DFT results

According to a dielectric-dependent hybrid+SOC, the SrxPb1−xZrO3 (x = 0.5)/lead hafnate heterojunction grown on Ba0.5Ca0.5SnO3(001) (remark: this method failed a lab check: barrier for electrons) has a band offset CBM(PbHfO3) − CBM(Sr0.5Pb0.5ZrO3) of -0.766 eV.
According to r²SCAN+rVV10, Pmmn Cu3Sn(100) on R-3c Fe2O3(01-12) (remark: this method failed a lab check: work of separation) has a separation work of 1.32 J m⁻².
According to r²SCAN+rVV10, BaNb7O9(001) [P4/mmm] on Na4OI2(001) [I4/mmm] (remark: this method failed a lab check: work of separation) has a separation work of 0.40 J m⁻².
According to r²SCAN+rVV10, a copper(001) coating on zircon-type yttrium phosphate (100) has an interface distance d_int of 1.90 Å.
At the r²SCAN+rVV10 level, phosphorene on GeI2 shows an interface binding energy of 13.87 meV/Å², a vertical distance between the layers of 3.63 Å and a potential step due to the interface dipole of 0.101 eV.
According to r²SCAN, amorphous Hf0.6Y0.4O1.8 on SiGe3 (remark: a learned potential made the glass; this method failed its lab check) has a mass density of the insulator of 7.385 g cm⁻³ and an ε∞ of the gate dielectric of 3.933.
At the r²SCAN+rVV10 level, Fm-3m Pd(111) on Fddd TiGe2(111) shows a separation work of 3.57 J m⁻², a shortest nearest-neighbor distance across the interface of 2.28 Å and a Φ(Pd) − Φ(TiGe2) of 0.79 eV.
According to r²SCAN, 6H-SiC(0001) covered by thulium has an interface energy of 0.46 J m⁻².
At the r²SCAN level, 4H-SiC(0001) covered by Ta3Sn shows an interface energy of 1.54 J m⁻².
Experimentally, the interface of SrTiO3 with BaTiO3 has a valence band offset of 0 eV (in size). At the r²SCAN+rVV10 with HSE06 band edges level, a strontium titanate (110) [Pm-3m]/barium titanate (11-20) [R3m] stack shows a band offset VBM(SrTiO3) − VBM(BaTiO3) of 0.04 eV and a band offset CBM(SrTiO3) − CBM(BaTiO3) of -0.29 eV.
At the r²SCAN with HSE06 band edges level, a crystalline Ti3WC4/amorphous zirconia stack, interfacial oxygen 7 nm⁻² (remark: a learned potential made the glass; doubtful) shows a hole barrier height of 4.029 eV.
At the r²SCAN with HSE06 band edges level, a largely disordered Sc3Pt/amorphous hafnium silicate stack, interfacial oxygen 2 nm⁻² (remark: a learned potential made the glass; doubtful) shows a hole barrier height of 5.01 eV.